Simulation summary

When tetragonal Co4Ni2Al5In (No. 139) is calculated with PBEsol+SOC (remark: doubtful: it includes the strain energy of another functional's geometry), the energy of mixing from Co2NiAl3 and Co2NiIn3 in the P4/mmm structure is 40.48 meV/atom.
When tetragonal Co4Ni2AlIn5 (No. 139) is calculated with PET-OMat-S (machine-learned potential) (remark: doubtful: the cell and its end members may not have kept one structure), the energy of mixing from Co2NiAl3 and Co2NiIn3 in the P4/mmm structure is 29.87 meV/atom.